DFT results

Crystal; Symmetry; Functional; Result
K₂Zn₃SnP₄; Cm; the study of doping limits (r2SCAN+rVV10, against HSE06's band edges); "n-type Fermi-level limit below EC 0.00 eV; VBM-referenced Fermi energy at the hole-doping limit -0.08 eV"
SrCu2GeS4; I-42m; the study of doping limits (r2SCAN+rVV10, against HSE06's band edges); n-type Fermi-level limit below EC 1.32 eV
BiScS3; R3c; the study of doping limits (r2SCAN+rVV10, against HSE06's band edges); "n-type Fermi-level limit below EC 0.84 eV; VBM-referenced Fermi energy at the hole-doping limit 0.23 eV; max(n-type doping limit below CBM, p-type doping limit above VBM) 0.84 eV"
TcAs₄; P-1; the study of doping limits (r2SCAN, against HSE06's band edges); "n-type Fermi-level limit below EC -0.14 eV; VBM-referenced Fermi energy at the hole-doping limit -2.59 eV"
CsTbSe₄; P4/nbm; the study of doping limits (r2SCAN, against HSE06's band edges); "n-type Fermi-level limit below EC 0.97 eV; VBM-referenced Fermi energy at the hole-doping limit -1.21 eV"
AgAuO₂; P2₁/c; the study of doping limits (r2SCAN, against HSE06's band edges); "n-type Fermi-level limit below EC 0.02 eV; VBM-referenced Fermi energy at the hole-doping limit -0.07 eV"
Sb₄As₂Se₃; C2/m; the study of doping limits (r2SCAN+rVV10, against HSE06's band edges); "n-type Fermi-level limit below EC 0.15 eV; VBM-referenced Fermi energy at the hole-doping limit -0.05 eV"
HoRhO₃ perovskite; -; the study of doping limits (r2SCAN, against HSE06's band edges); "n-type Fermi-level limit below EC 0.647 eV; VBM-referenced Fermi energy at the hole-doping limit -1.18 eV"
BaW₂O₆; C2/m; the study of doping limits (r2SCAN, against HSE06's band edges); "n-type Fermi-level limit below EC 0.03 eV; VBM-referenced Fermi energy at the hole-doping limit 1.11 eV"
Sr₂Ti₆O₁₁N₂; Cm; the study of doping limits (r2SCAN, against HSE06's band edges); "n-type Fermi-level limit below EC 0.70 eV; VBM-referenced Fermi energy at the hole-doping limit 2.60 eV; minimum of the electron and hole doping limits 0.70 eV"
LaCuS₂; P2₁/c; the study of doping limits (r2SCAN, against HSE06's band edges); "n-type Fermi-level limit below EC 1.09 eV; VBM-referenced Fermi energy at the hole-doping limit 0.15 eV"
Ca₃Nb₂O₈; I4₁/a; the study of doping limits (r2SCAN, against HSE06's band edges); n-type Fermi-level limit below EC 0.42 eV
Pb₂Bi₂Te₅; P-3m1; the study of doping limits (r2SCAN+rVV10, against HSE06's band edges); "n-type Fermi-level limit below EC 0.32 eV; VBM-referenced Fermi energy at the hole-doping limit 0.20 eV"
AgZn3GaS5; P1; the study of doping limits (r2SCAN, against HSE06's band edges); "n-type Fermi-level limit below EC 0.928 eV; VBM-referenced Fermi energy at the hole-doping limit 0.71 eV"
Sr₂AuSb; Fm-3m; the study of doping limits (r2SCAN+rVV10, against HSE06's band edges); "n-type Fermi-level limit below EC -0.25 eV; VBM-referenced Fermi energy at the hole-doping limit 0.24 eV"
InSbS₃; Pnma; the study of doping limits (r2SCAN, against HSE06's band edges); "n-type Fermi-level limit below EC 0.26 eV; VBM-referenced Fermi energy at the hole-doping limit 0.80 eV; minimum of the electron and hole doping limits 0.26 eV"
Cu₂Ga₂TeSe₃; C2; the study of doping limits (r2SCAN, against HSE06's band edges); "n-type Fermi-level limit below EC 0.456 eV; VBM-referenced Fermi energy at the hole-doping limit -0.19 eV"
Sr3Ga3N5; P-1; the study of doping limits (r2SCAN, against HSE06's band edges); n-type Fermi-level limit below EC -0.10 eV
TiS₃; P2₁/m; the study of doping limits (r2SCAN+rVV10, against HSE06's band edges); "n-type Fermi-level limit below EC -0.94 eV; VBM-referenced Fermi energy at the hole-doping limit -0.74 eV; minimum of the electron and hole doping limits -0.94 eV"
Tl₂Cu₂SnTe₄; Fmm2; the study of doping limits (r2SCAN+rVV10, against HSE06's band edges); "n-type Fermi-level limit below EC 0.178 eV; VBM-referenced Fermi energy at the hole-doping limit 0.31 eV"
MgCdZn2S4; I-42m; the study of doping limits (r2SCAN, against HSE06's band edges); "n-type Fermi-level limit below EC -0.08 eV; VBM-referenced Fermi energy at the hole-doping limit 0.08 eV; max(n-type doping limit below CBM, p-type doping limit above VBM) 0.08 eV"
CuZn₂GaTe₄; I-42m; the study of doping limits (r2SCAN+rVV10, against HSE06's band edges); "n-type Fermi-level limit below EC 0.91 eV; VBM-referenced Fermi energy at the hole-doping limit 0.05 eV"
SrBi₂O₆; P-31m; the study of doping limits (r2SCAN+rVV10, against HSE06's band edges); "n-type Fermi-level limit below EC -0.96 eV; VBM-referenced Fermi energy at the hole-doping limit 1.96 eV"
MgScGaO₄; R3m; the study of doping limits (r2SCAN, against HSE06's band edges); "n-type Fermi-level limit below EC 1.20 eV; VBM-referenced Fermi energy at the hole-doping limit 2.60 eV"